LAK on r²SCAN geometries run on amorphous gallium-zinc oxide (5:1 Ga:Zn), Ga atom (bonded to 4 O and 1 H; to 4 O without the defect; 1.79 Å from the defect) at an O vacancy holding one H (charge -1; as H on metal; the missing O was bonded to 2 Ga and 1 Zn; nearest metals Ga at 1.6 Å, Ga at 1.6 Å, Zn at 2.3 Å, Ga at 2.9 Å and Ga at 3.1 Å) (remark: such values missed their lab check; a learned potential made the glass; metals trap two of the electrons) finished: quadrupole coupling C_Q of ⁷¹Ga = -17.5 MHz
LAK on r²SCAN geometries run on amorphous In-Ga-Zn oxide (In:Ga:Zn = 1:4:1), Ga atom (bonded to 4 O; 3.79 Å from the defect) at an O vacancy (charge 0; the missing O was bonded to 3 In and 1 Ga; nearest metals Ga at 1.6 Å, In at 1.8 Å, In at 2.6 Å, In at 2.7 Å and Ga at 3.2 Å) (remark: such values missed their lab check; a learned potential made the glass) finished: quadrupole coupling C_Q of ⁷¹Ga = 15.8 MHz
HSE06 on r²SCAN geometries run on amorphous gallium-zinc oxide (1:1 Ga:Zn), Ga atom (bonded to 4 O; 3.86 Å from the defect) at interstitial H (charge -1; as H on metal; nearest metals Zn at 1.7 Å, Ga at 1.8 Å, Zn at 3.1 Å, Zn at 3.2 Å and Ga at 3.2 Å) (remark: such values missed their lab check; a learned potential made the glass; usually not the lowest form at this charge) finished: quadrupole coupling C_Q of ⁷¹Ga = -25.5 MHz
LAK on r²SCAN geometries run on amorphous gallium-zinc oxide (1:2 Ga:Zn), Ga atom (bonded to 6 O; 3.75 Å from the defect) at an O vacancy holding two H (charge +2; as one H on metal and a hydroxyl; the missing O was bonded to 2 Ga and 1 Zn; nearest metals Ga at 1.9 Å, Ga at 1.9 Å, Ga at 2.9 Å, Zn at 3.0 Å and Zn at 3.3 Å) (remark: such values missed their lab check; a learned potential made the glass) finished: quadrupole coupling C_Q of ⁷¹Ga = -27.4 MHz
HSE06 on r²SCAN geometries run on amorphous indium-gallium oxide (1:2 In:Ga), Ga atom (bonded to 4 O; 3.76 Å from the defect) at an O vacancy (charge +2; the missing O was bonded to 3 Ga; nearest metals Ga at 2.2 Å, Ga at 2.6 Å, Ga at 2.6 Å, Ga at 3.1 Å and Ga at 3.2 Å) (remark: such values missed their lab check; a learned potential made the glass; includes a lasting rearrangement of the glass) finished: quadrupole coupling C_Q of ⁷¹Ga = -10.4 MHz
HSE06 on r²SCAN geometries run on amorphous In-Ga oxide (In:Ga = 1:5), Ga atom (bonded to 5 O; to 4 O without the defect; 2.35 Å from the defect) at an O vacancy (charge +2; the missing O was bonded to 3 Ga; nearest metals Ga at 1.6 Å, Ga at 2.4 Å, Ga at 3.1 Å, In at 3.3 Å and Ga at 3.6 Å) (remark: such values missed their lab check; a learned potential made the glass; includes a lasting rearrangement of the glass) finished: quadrupole coupling C_Q of ⁷¹Ga = -21.4 MHz
LAK on r²SCAN geometries run on amorphous indium-gallium oxide (2:1 In:Ga), Ga atom (bonded to 4 O; to 5 O without the defect; 2.65 Å from the defect) at interstitial H (charge -1; as H on metal; nearest metals In at 1.8 Å, In at 2.0 Å, Ga at 2.7 Å, In at 3.5 Å and In at 3.6 Å) (remark: such values missed their lab check; a learned potential made the glass; usually not the lowest form at this charge; includes a lasting rearrangement of the glass; the sign means little, as η is near 1) finished: quadrupole coupling C_Q of ⁷¹Ga = -13.2 MHz
HSE06 on r²SCAN geometries run on Ga2O3 (amorphous), Ga atom (bonded to 5 O; 3.93 Å from the defect) at interstitial H (charge -1; as H on metal; nearest metals Ga at 1.6 Å, Ga at 2.3 Å, Ga at 3.0 Å, Ga at 3.1 Å and Ga at 3.2 Å) (remark: such values missed their lab check; a learned potential made the glass; usually not the lowest form at this charge) finished: quadrupole coupling C_Q of ⁷¹Ga = -25.6 MHz
HSE06 on r²SCAN geometries run on amorphous InGaZnO_x (In/Ga/Zn molar ratio 2/3/1), Ga atom (with a share of the trapped electrons; neighbours O at 1.90, 1.96 and 2.01 Å; nearest metal Ga at 2.62 Å; 1.43 Å from the defect) at an O vacancy with one H 2.9 Å away (charge -1; as H on metal; the missing O was bonded to 1 In and 2 Ga; the metals nearest to the vacant site are Ga at 1.4 Å, Ga at 1.6 Å, In at 2.2 Å, Ga at 2.8 Å and Ga at 3.5 Å) (remark: such values missed their lab check; a learned potential made the glass; metals trap two of the electrons, and in HSE06 such forms are almost never as stable as charge +1) finished: quadrupole coupling C_Q of ⁷¹Ga = -23.5 MHz, field-gradient asymmetry η = 0.22
r²SCAN run on amorphous Ga-Zn oxide (Ga:Zn = 2:1), Ga atom (with a share of the trapped electrons; neighbours O at 1.87, 1.89 and 1.92 Å; nearest metal Zn at 2.31 Å; 4.15 Å from the defect) at interstitial H (charge -1; as a hydroxyl; nearest metals Zn at 2.2 Å, Zn at 2.5 Å, Ga at 2.5 Å, Ga at 2.7 Å and Ga at 2.7 Å) (remark: such values missed their lab check; a learned potential made the glass; the structure isn't a minimum in HSE06; metals trap two of the electrons; includes a lasting rearrangement of the glass) finished: quadrupole coupling C_Q of ⁷¹Ga = -33.2 MHz, field-gradient asymmetry η = 0.19
LAK on r²SCAN geometries run on amorphous InGaZnO4, Ga atom (bonded to 4 O; 2.71 Å from the defect) at an O vacancy (charge +2; the missing O was bonded to 1 In and 2 Zn; nearest metals Zn at 2.0 Å, In at 2.2 Å, Zn at 2.4 Å, Ga at 2.7 Å and Ga at 2.7 Å) (remark: such values missed their lab check; a learned potential made the glass) finished: quadrupole coupling C_Q of ⁷¹Ga = 25.8 MHz